Compound, Space group, Functional, Volume [Å³/atom]
BaNdO₆V₂, "Fm-3m, cubic", DFT (PBE), 12
CeFe₂Rh₁₃, "R-3m, rhombohedral", DFT (r2SCAN), 14